the gas-phase abstraction Ti(CH3)Cl3 + SiH3 → Ti(CH3)Cl2 + SiH3Cl by transition-state theory with Eckart tunneling on r²SCAN-D4//ωB97X-D3(BJ) (remark: not checked against measurements; overstated, as the saddle lies below the reactants) -> log10 of the high-pressure-limit rate constant (cm³ molecule⁻¹ s⁻¹) at 100 °C -13.2, log10 of the high-pressure-limit rate constant (cm³ molecule⁻¹ s⁻¹) at 200 °C -13.3, log10 of the high-pressure-limit rate constant (cm³ molecule⁻¹ s⁻¹) at 300 °C -13.3, log10 of the high-pressure-limit rate constant (cm³ molecule⁻¹ s⁻¹) at 400 °C -13.3
gas-phase formation of Ta(NH2)2Br3 and HBr from Ta(NH2)Br4 and NH3 by protonolysis by transition-state theory with Eckart tunneling on PBE0-D3(BJ)//ωB97X-D3(BJ) (remark: the same calculation in ωB97M-V missed its lab check on rates) -> log10 of the high-pressure-limit rate constant (cm³ molecule⁻¹ s⁻¹) at 100 °C -17.0, log10 of the high-pressure-limit rate constant (cm³ molecule⁻¹ s⁻¹) at 200 °C -16.3, log10 of the high-pressure-limit rate constant (cm³ molecule⁻¹ s⁻¹) at 300 °C -15.8, log10 of the high-pressure-limit rate constant (cm³ molecule⁻¹ s⁻¹) at 400 °C -15.4
ligand-exchange pathway from SiF2(CH2CH3)2 + Zn(C2H5)2 to SiF(CH2CH3)3 + Zn(C2H5)F in the gas phase by transition-state theory with Eckart tunneling on PBE0-D3(BJ)//ωB97X-D3(BJ) (remark: not checked against measurements) -> log10 of the high-pressure-limit rate constant (cm³ molecule⁻¹ s⁻¹) at 100 °C -32.1, log10 of the high-pressure-limit rate constant (cm³ molecule⁻¹ s⁻¹) at 200 °C -28.9, log10 of the high-pressure-limit rate constant (cm³ molecule⁻¹ s⁻¹) at 300 °C -26.7, log10 of the high-pressure-limit rate constant (cm³ molecule⁻¹ s⁻¹) at 400 °C -25.1
the gas-phase ligand exchange SiH(N(CH3)2)3 + Zn(C2H5)2 → SiH(CH2CH3)(N(CH3)2)2 + Zn(N(CH3)2)(C2H5) by transition-state theory with Eckart tunneling on r²SCAN-D4//ωB97X-D3(BJ) (remark: not checked against measurements) -> log10 of the high-pressure-limit rate constant (cm³ molecule⁻¹ s⁻¹) at 100 °C -29.5, log10 of the high-pressure-limit rate constant (cm³ molecule⁻¹ s⁻¹) at 200 °C -26.9, log10 of the high-pressure-limit rate constant (cm³ molecule⁻¹ s⁻¹) at 300 °C -25.2, log10 of the high-pressure-limit rate constant (cm³ molecule⁻¹ s⁻¹) at 400 °C -24.0
the gas-phase protolysis Ta(CH3)3Cl2 + CH3OH → Ta(CH3O)(CH3)2Cl2 + CH4 by transition-state theory with Eckart tunneling on PW6B95-D3(BJ)//ωB97X-D3(BJ) (remark: the same calculation in ωB97M-V missed its lab check on rates) -> log10 of the high-pressure-limit rate constant (cm³ molecule⁻¹ s⁻¹) at 100 °C -19.5, log10 of the high-pressure-limit rate constant (cm³ molecule⁻¹ s⁻¹) at 200 °C -18.6, log10 of the high-pressure-limit rate constant (cm³ molecule⁻¹ s⁻¹) at 300 °C -17.9, log10 of the high-pressure-limit rate constant (cm³ molecule⁻¹ s⁻¹) at 400 °C -17.3
ligand-exchange pathway from Ru(CH3)2Cl2 + Al(CH3)3 to Ru(CH3)3Cl + Al(CH3)2Cl in the gas phase by transition-state theory with Eckart tunneling on r²SCAN-D4//ωB97X-D3(BJ) (remark: not checked against measurements; in ωB97M-V at 300 °C it's limited by collisions, so only an upper bound; needs a change of spin, so may be far slower; overstated, as the saddle lies below the reactants) -> log10(k∞/cm³ molecule⁻¹ s⁻¹) at 100 °C on the triplet surface -9.5, log10(k∞/cm³ molecule⁻¹ s⁻¹) at 200 °C on the triplet surface -9.5, log10(k∞/cm³ molecule⁻¹ s⁻¹) at 300 °C on the triplet surface -9.5, log10(k∞/cm³ molecule⁻¹ s⁻¹) at 400 °C on the triplet surface -9.7
CpMo(CO)2(allyl)(g) + Al(CH3)2Cl(g) → CpMoCl(CO)2(g) + Al(CH2CHCH2)(CH3)2(g) by transition-state theory with Eckart tunneling on r²SCAN-D4//ωB97X-D3(BJ) (remark: not checked against measurements; one step's saddle wasn't found in DFT) -> log10 of the high-pressure-limit rate constant (cm³ molecule⁻¹ s⁻¹) at 100 °C -32.1, log10 of the high-pressure-limit rate constant (cm³ molecule⁻¹ s⁻¹) at 200 °C -27.0, log10 of the high-pressure-limit rate constant (cm³ molecule⁻¹ s⁻¹) at 300 °C -24.3, log10 of the high-pressure-limit rate constant (cm³ molecule⁻¹ s⁻¹) at 400 °C -22.8
gas-phase oxidative-addition pathway from IrCl3 + CH3OH to IrH(CH3O)Cl3 by transition-state theory with Eckart tunneling on PBE0-D3(BJ)//ωB97X-D3(BJ) (remark: the same calculation in ωB97M-V missed its lab check on rates; may be far slower at low pressure; the pair may be trapped as a complex; strong spin-orbit coupling is left out) -> log10 of the high-pressure-limit rate constant (cm³ molecule⁻¹ s⁻¹) at 100 °C -20.1, log10 of the high-pressure-limit rate constant (cm³ molecule⁻¹ s⁻¹) at 200 °C -18.9, log10 of the high-pressure-limit rate constant (cm³ molecule⁻¹ s⁻¹) at 300 °C -18.1, log10 of the high-pressure-limit rate constant (cm³ molecule⁻¹ s⁻¹) at 400 °C -17.5
ligand-exchange pathway from MoH(O)2Br + AlH3 to MoH2(O)2 + AlH2Br in the gas phase by transition-state theory with Eckart tunneling on ωB97M-V//ωB97X-D3(BJ) (remark: not checked against measurements; in ωB97M-V at 300 °C it's limited by collisions, so only an upper bound; overstated, as the saddle lies below the reactants; the pair may be trapped as a complex) -> log10 of the high-pressure-limit rate constant (cm³ molecule⁻¹ s⁻¹) at 100 °C -9.4, log10 of the high-pressure-limit rate constant (cm³ molecule⁻¹ s⁻¹) at 200 °C -9.3, log10 of the high-pressure-limit rate constant (cm³ molecule⁻¹ s⁻¹) at 300 °C -9.3, log10 of the high-pressure-limit rate constant (cm³ molecule⁻¹ s⁻¹) at 400 °C -9.3
the gas-phase protolysis Ti(N(CH3)2)2Cl2 + HI → Ti(N(CH3)2)2ClI + HCl by transition-state theory with Eckart tunneling on r²SCAN-D4//ωB97X-D3(BJ) (remark: the same calculation in ωB97M-V missed its lab check on rates) -> log10 of the high-pressure-limit rate constant (cm³ molecule⁻¹ s⁻¹) at 100 °C -18.4, log10 of the high-pressure-limit rate constant (cm³ molecule⁻¹ s⁻¹) at 200 °C -17.4, log10 of the high-pressure-limit rate constant (cm³ molecule⁻¹ s⁻¹) at 300 °C -16.8, log10 of the high-pressure-limit rate constant (cm³ molecule⁻¹ s⁻¹) at 400 °C -16.3
gas-phase formation of RuH2(O)F2 and HF from RuH(O)F3 and H2 by protonolysis by transition-state theory with Eckart tunneling on CCSD(T)//ωB97X-D3(BJ) (remark: the same calculation in ωB97M-V missed its lab check on rates; a species has a lower, rearranged form; its basis overbinds saddles with such heavy atoms, so the barrier is probably too low) -> log10 of the high-pressure-limit rate constant (cm³ molecule⁻¹ s⁻¹) at 100 °C -25.8, log10 of the high-pressure-limit rate constant (cm³ molecule⁻¹ s⁻¹) at 200 °C -22.9, log10 of the high-pressure-limit rate constant (cm³ molecule⁻¹ s⁻¹) at 300 °C -21.0, log10 of the high-pressure-limit rate constant (cm³ molecule⁻¹ s⁻¹) at 400 °C -19.7
ligand-exchange pathway from GeH4 + TiCl4 to GeH3Cl + TiHCl3 in the gas phase by transition-state theory with Eckart tunneling on ωB97M-V//ωB97X-D3(BJ) (remark: not checked against measurements) -> log10 of the high-pressure-limit rate constant (cm³ molecule⁻¹ s⁻¹) at 100 °C -33.0, log10 of the high-pressure-limit rate constant (cm³ molecule⁻¹ s⁻¹) at 200 °C -28.7, log10 of the high-pressure-limit rate constant (cm³ molecule⁻¹ s⁻¹) at 300 °C -25.9, log10 of the high-pressure-limit rate constant (cm³ molecule⁻¹ s⁻¹) at 400 °C -23.9
gas-phase formation of SiHClF2 and HCl from SiHCl2F and HF by protonolysis by transition-state theory with Eckart tunneling on r²SCAN-D4//ωB97X-D3(BJ) (remark: the same calculation in ωB97M-V missed its lab check on rates) -> log10 of the high-pressure-limit rate constant (cm³ molecule⁻¹ s⁻¹) at 100 °C -25.9, log10 of the high-pressure-limit rate constant (cm³ molecule⁻¹ s⁻¹) at 200 °C -23.2, log10 of the high-pressure-limit rate constant (cm³ molecule⁻¹ s⁻¹) at 300 °C -21.4, log10 of the high-pressure-limit rate constant (cm³ molecule⁻¹ s⁻¹) at 400 °C -20.2
reaction of Ti(N(CH3)2)4 with SiH2Cl2 in the gas phase to give TiH(N(CH3)2)3 and SiHCl2N(CH3)2 by transition-state theory with Eckart tunneling on r²SCAN-D4//ωB97X-D3(BJ) (remark: not checked against measurements) -> log10 of the high-pressure-limit rate constant (cm³ molecule⁻¹ s⁻¹) at 100 °C -22.0, log10 of the high-pressure-limit rate constant (cm³ molecule⁻¹ s⁻¹) at 200 °C -20.9, log10 of the high-pressure-limit rate constant (cm³ molecule⁻¹ s⁻¹) at 300 °C -20.1, log10 of the high-pressure-limit rate constant (cm³ molecule⁻¹ s⁻¹) at 400 °C -19.5
the gas-phase oxidative addition Pt(CH3)2(CO)2 + HBr → PtH(CH3)2Br(CO)2 by transition-state theory with Eckart tunneling on r²SCAN-D4//ωB97X-D3(BJ) (remark: the same calculation in ωB97M-V missed its lab check on rates; may be far slower at low pressure) -> log10 of the high-pressure-limit rate constant (cm³ molecule⁻¹ s⁻¹) at 100 °C -26.1, log10 of the high-pressure-limit rate constant (cm³ molecule⁻¹ s⁻¹) at 200 °C -23.4, log10 of the high-pressure-limit rate constant (cm³ molecule⁻¹ s⁻¹) at 300 °C -21.6, log10 of the high-pressure-limit rate constant (cm³ molecule⁻¹ s⁻¹) at 400 °C -20.3
gas-phase abstraction WH2Cp2 + CF3 → WHCp2 + CHF3 by transition-state theory with Eckart tunneling on PBE0-D3(BJ)//ωB97X-D3(BJ) (remark: not checked against measurements; overstated, as the saddle lies below the reactants; strong spin-orbit coupling is left out) -> log10 of the high-pressure-limit rate constant (cm³ molecule⁻¹ s⁻¹) at 100 °C -12.7, log10 of the high-pressure-limit rate constant (cm³ molecule⁻¹ s⁻¹) at 200 °C -13.1, log10 of the high-pressure-limit rate constant (cm³ molecule⁻¹ s⁻¹) at 300 °C -13.3, log10 of the high-pressure-limit rate constant (cm³ molecule⁻¹ s⁻¹) at 400 °C -13.5
gas-phase formation of WCl3F3 and HF from WCl2F4 and HCl by protonolysis by transition-state theory with Eckart tunneling on PBE0-D3(BJ)//ωB97X-D3(BJ) (remark: the same calculation in ωB97M-V missed its lab check on rates) -> log10 of the high-pressure-limit rate constant (cm³ molecule⁻¹ s⁻¹) at 100 °C -27.0, log10 of the high-pressure-limit rate constant (cm³ molecule⁻¹ s⁻¹) at 200 °C -24.0, log10 of the high-pressure-limit rate constant (cm³ molecule⁻¹ s⁻¹) at 300 °C -22.1, log10 of the high-pressure-limit rate constant (cm³ molecule⁻¹ s⁻¹) at 400 °C -20.7
gas-phase protolysis YCp3 + HCl → YCp2Cl + CpH by transition-state theory with Eckart tunneling on r²SCAN-D4//ωB97X-D3(BJ) (remark: the same calculation in ωB97M-V missed its lab check on rates; overstated, as the saddle lies below the reactants) -> log10 of the high-pressure-limit rate constant (cm³ molecule⁻¹ s⁻¹) at 100 °C -9.6, log10 of the high-pressure-limit rate constant (cm³ molecule⁻¹ s⁻¹) at 200 °C -10.1, log10 of the high-pressure-limit rate constant (cm³ molecule⁻¹ s⁻¹) at 300 °C -10.4, log10 of the high-pressure-limit rate constant (cm³ molecule⁻¹ s⁻¹) at 400 °C -10.7
HfCl4 + (CH3)2NNH2 → Hf(CH3N(CH3)NH)Cl3 + HCl (protonolysis, gas phase) by transition-state theory with Eckart tunneling on PW6B95-D3(BJ)//ωB97X-D3(BJ) (remark: the same calculation in ωB97M-V missed its lab check on rates) -> log10 of the high-pressure-limit rate constant (cm³ molecule⁻¹ s⁻¹) at 100 °C -16.9, log10 of the high-pressure-limit rate constant (cm³ molecule⁻¹ s⁻¹) at 200 °C -16.5, log10 of the high-pressure-limit rate constant (cm³ molecule⁻¹ s⁻¹) at 300 °C -16.1, log10 of the high-pressure-limit rate constant (cm³ molecule⁻¹ s⁻¹) at 400 °C -15.9
the gas-phase protolysis SiH2I2 + CH3C(O)OH → SiHI2OC(CH3)(O) + H2 by transition-state theory with Eckart tunneling on PW6B95-D3(BJ)//ωB97X-D3(BJ) (remark: the same calculation in ωB97M-V missed its lab check on rates) -> log10 of the high-pressure-limit rate constant (cm³ molecule⁻¹ s⁻¹) at 100 °C -25.2, log10 of the high-pressure-limit rate constant (cm³ molecule⁻¹ s⁻¹) at 200 °C -23.2, log10 of the high-pressure-limit rate constant (cm³ molecule⁻¹ s⁻¹) at 300 °C -21.9, log10 of the high-pressure-limit rate constant (cm³ molecule⁻¹ s⁻¹) at 400 °C -20.9
gas-phase protolysis Rh(EtCp)(cod) + N2H4 → Rh(NH2NH)(cod) + EtCpH, EtCpH: 1-ethylcyclopentadiene, cod: 1,5-cyclooctadiene by transition-state theory with Eckart tunneling on r²SCAN-D4//ωB97X-D3(BJ) (remark: the same calculation in ωB97M-V missed its lab check on rates) -> log10 of the high-pressure-limit rate constant (cm³ molecule⁻¹ s⁻¹) at 100 °C -28.2, log10 of the high-pressure-limit rate constant (cm³ molecule⁻¹ s⁻¹) at 200 °C -25.3, log10 of the high-pressure-limit rate constant (cm³ molecule⁻¹ s⁻¹) at 300 °C -23.4, log10 of the high-pressure-limit rate constant (cm³ molecule⁻¹ s⁻¹) at 400 °C -22.1
gas-phase ligand exchange MoH2(EtCp)2 + Zn(C2H5)2 → MoH(C2H5)(EtCp)2 + ZnH(C2H5) by transition-state theory with Eckart tunneling on ωB97M-V//ωB97X-D3(BJ) (remark: not checked against measurements) -> log10 of the high-pressure-limit rate constant (cm³ molecule⁻¹ s⁻¹) at 100 °C -43.0, log10 of the high-pressure-limit rate constant (cm³ molecule⁻¹ s⁻¹) at 200 °C -37.4, log10 of the high-pressure-limit rate constant (cm³ molecule⁻¹ s⁻¹) at 300 °C -33.7, log10 of the high-pressure-limit rate constant (cm³ molecule⁻¹ s⁻¹) at 400 °C -31.1
Ti(CH3)Cl3 + OH → Ti(CH2)Cl3 + H2O (abstraction, gas phase) by transition-state theory with Eckart tunneling on PW6B95-D3(BJ)//ωB97X-D3(BJ) (remark: not checked against measurements) -> log10 of the high-pressure-limit rate constant (cm³ molecule⁻¹ s⁻¹) at 100 °C -11.9, log10 of the high-pressure-limit rate constant (cm³ molecule⁻¹ s⁻¹) at 200 °C -11.9, log10 of the high-pressure-limit rate constant (cm³ molecule⁻¹ s⁻¹) at 300 °C -11.9, log10 of the high-pressure-limit rate constant (cm³ molecule⁻¹ s⁻¹) at 400 °C -11.9
gas-phase protolysis SiH(N(CH3)2)3 + PH3 → CH3N(CH3)Si(N(CH3)2)(PH2)N(CH3)CH3 + H2 by transition-state theory with Eckart tunneling on PW6B95-D3(BJ)//ωB97X-D3(BJ) (remark: the same calculation in ωB97M-V missed its lab check on rates) -> log10 of the high-pressure-limit rate constant (cm³ molecule⁻¹ s⁻¹) at 100 °C -46.7, log10 of the high-pressure-limit rate constant (cm³ molecule⁻¹ s⁻¹) at 200 °C -39.9, log10 of the high-pressure-limit rate constant (cm³ molecule⁻¹ s⁻¹) at 300 °C -35.3, log10 of the high-pressure-limit rate constant (cm³ molecule⁻¹ s⁻¹) at 400 °C -32.1
gas-phase oxidative-addition pathway from W(CO)5 + HBr to WHBr(CO)5 by transition-state theory with Eckart tunneling on PBE0-D3(BJ)//ωB97X-D3(BJ) (remark: the same calculation in ωB97M-V missed its lab check on rates; in ωB97M-V at 300 °C it's limited by collisions, so only an upper bound; part of the path wasn't followed, so the barrier may be higher; overstated, as the saddle lies below the reactants; may be far slower at low pressure) -> log10 of the high-pressure-limit rate constant (cm³ molecule⁻¹ s⁻¹) at 100 °C -9.6, log10 of the high-pressure-limit rate constant (cm³ molecule⁻¹ s⁻¹) at 200 °C -9.5, log10 of the high-pressure-limit rate constant (cm³ molecule⁻¹ s⁻¹) at 300 °C -9.5, log10 of the high-pressure-limit rate constant (cm³ molecule⁻¹ s⁻¹) at 400 °C -9.6
the gas-phase ligand exchange MoF6 + GeH4 → MoHF5 + GeH3F by transition-state theory with Eckart tunneling on r²SCAN-D4//ωB97X-D3(BJ) (remark: not checked against measurements) -> log10 of the high-pressure-limit rate constant (cm³ molecule⁻¹ s⁻¹) at 100 °C -29.2, log10 of the high-pressure-limit rate constant (cm³ molecule⁻¹ s⁻¹) at 200 °C -25.7, log10 of the high-pressure-limit rate constant (cm³ molecule⁻¹ s⁻¹) at 300 °C -23.4, log10 of the high-pressure-limit rate constant (cm³ molecule⁻¹ s⁻¹) at 400 °C -21.8
ligand-exchange pathway from SiH2I2 + SiCl(CH3)3 to SiHClI2 + SiH(CH3)3 in the gas phase by transition-state theory with Eckart tunneling on CCSD(T)//ωB97X-D3(BJ) (remark: not checked against measurements; its basis overbinds saddles with such heavy atoms, so the barrier is probably too low) -> log10 of the high-pressure-limit rate constant (cm³ molecule⁻¹ s⁻¹) at 100 °C -40.8, log10 of the high-pressure-limit rate constant (cm³ molecule⁻¹ s⁻¹) at 200 °C -35.4, log10 of the high-pressure-limit rate constant (cm³ molecule⁻¹ s⁻¹) at 300 °C -31.9, log10 of the high-pressure-limit rate constant (cm³ molecule⁻¹ s⁻¹) at 400 °C -29.4
the gas-phase addition Ta((CH3)3CN)(N(CH3)2)3 + Si2H6 → Ta(SiH3NC(CH3)3)(N(CH3)2)3(SiH3) by transition-state theory with Eckart tunneling on r²SCAN-D4//ωB97X-D3(BJ) (remark: not checked against measurements; a lower saddle may exist; may be far slower at low pressure) -> log10 of the high-pressure-limit rate constant (cm³ molecule⁻¹ s⁻¹) at 100 °C -33.2, log10 of the high-pressure-limit rate constant (cm³ molecule⁻¹ s⁻¹) at 200 °C -29.5, log10 of the high-pressure-limit rate constant (cm³ molecule⁻¹ s⁻¹) at 300 °C -27.1, log10 of the high-pressure-limit rate constant (cm³ molecule⁻¹ s⁻¹) at 400 °C -25.3
the gas-phase protolysis SiBr3Cl + HCl → SiBr2Cl2 + HBr by transition-state theory with Eckart tunneling on ωB97M-V//ωB97X-D3(BJ) (remark: this method missed its lab check on rates) -> log10 of the high-pressure-limit rate constant (cm³ molecule⁻¹ s⁻¹) at 100 °C -36.7, log10 of the high-pressure-limit rate constant (cm³ molecule⁻¹ s⁻¹) at 200 °C -31.7, log10 of the high-pressure-limit rate constant (cm³ molecule⁻¹ s⁻¹) at 300 °C -28.5, log10 of the high-pressure-limit rate constant (cm³ molecule⁻¹ s⁻¹) at 400 °C -26.1
gas-phase ligand exchange Mo((CH3)3CN)2Cl2 + SiH3N(CH3)2 → Mo((CH3)3CN)2(N(CH3)2)Cl + SiH3Cl by transition-state theory with Eckart tunneling on PW6B95-D3(BJ)//ωB97X-D3(BJ) (remark: not checked against measurements) -> log10 of the high-pressure-limit rate constant (cm³ molecule⁻¹ s⁻¹) at 100 °C -18.1, log10 of the high-pressure-limit rate constant (cm³ molecule⁻¹ s⁻¹) at 200 °C -17.7, log10 of the high-pressure-limit rate constant (cm³ molecule⁻¹ s⁻¹) at 300 °C -17.5, log10 of the high-pressure-limit rate constant (cm³ molecule⁻¹ s⁻¹) at 400 °C -17.3
protolysis of Pt(MeCp)Me3 with HBr in the gas phase, yielding Pt(CH3)3Br + MeCpH, MeCpH: 1-methylcyclopentadiene by transition-state theory with Eckart tunneling on ωB97M-V//ωB97X-D3(BJ) (remark: this method missed its lab check on rates) -> log10 of the high-pressure-limit rate constant (cm³ molecule⁻¹ s⁻¹) at 100 °C -25.0, log10 of the high-pressure-limit rate constant (cm³ molecule⁻¹ s⁻¹) at 200 °C -22.6, log10 of the high-pressure-limit rate constant (cm³ molecule⁻¹ s⁻¹) at 300 °C -21.1, log10 of the high-pressure-limit rate constant (cm³ molecule⁻¹ s⁻¹) at 400 °C -19.9
the gas-phase reaction MoOCl4 + SiCl(OSiH3)3 → Mo(OSi(OSiH3)3)Cl5, second reactant: a molecular model of a chloride; surface modeled: silica by transition-state theory with Eckart tunneling on r²SCAN-D4//ωB97X-D3(BJ) (remark: not checked against measurements) -> log10 of the high-pressure-limit rate constant (cm³ molecule⁻¹ s⁻¹) at 100 °C -31.6, log10 of the high-pressure-limit rate constant (cm³ molecule⁻¹ s⁻¹) at 200 °C -28.5, log10 of the high-pressure-limit rate constant (cm³ molecule⁻¹ s⁻¹) at 300 °C -26.4, log10 of the high-pressure-limit rate constant (cm³ molecule⁻¹ s⁻¹) at 400 °C -24.9